compound	space group	method	result	measured
Ti6AlGeH2	Fm-3m	GGA-PBEsol	density 5.01 g/cm³; states at Fermi level 1.25 per eV per atom	-
Sb2Se2S	P21/m	r²SCAN	density 5.06 g/cm³; energy above competing phases 7 meV/atom; cohesive energy 2.91 eV/atom	-
VCoSbAs	P3m1	r²SCAN	density 7.51 g/cm³; cohesive energy 3.95 eV/atom; states at Fermi level 0.333 per eV per atom	-
CdCoVO4	Imma	r²SCAN	density 5.85 g/cm³; cohesive energy 4.92 eV/atom	-
ScRhBi	P-62c	r²SCAN	density 9.78 g/cm³; energy above competing phases 83 meV/atom; cohesive energy 4.63 eV/atom; states at Fermi level 0.63 per eV per atom	-
MgC2	C2/c	r²SCAN	density 1.67 g/cm³; energy above competing phases 339 meV/atom; cohesive energy 5.31 eV/atom	MgC2 (tetragonal, P42/mnm): density 2.07 g/cm³
Tc2MnAs	Fm-3m	r²SCAN	density 9.99 g/cm³; energy above competing phases 42 meV/atom; cohesive energy 4.84 eV/atom; states at Fermi level 0.48 per eV per atom	-
LaAuCN2	P21/m	r²SCAN	density 7.34 g/cm³; energy above competing phases 87 meV/atom; cohesive energy 5.70 eV/atom	-